Simulation summary

We ran HSE06 on a regular O atom (as a self-trapping site) near the interface of amorphous Al2O3 on amorphous InGa3Zn2O8 (3.8 Å from interface 2 in a-Al2O3, coordinated by 2 Al) (remark: one site in one model; the glass itself may hold the carrier; this method missed its lab check) and found that its Fermi level above the amorphous InGa3Zn2O8 VBM at which charge states +1 and 0 have equal formation energy is 0.95 eV, its E_CBM(a-InGa3Zn2O8) − ε(+1/0) is 1.91 eV, its Fermi level above the amorphous Al2O3 VBM at which charge states +1 and 0 have equal formation energy is 0.64 eV and its E_CBM(a-Al2O3) − ε(+1/0) is 4.80 eV.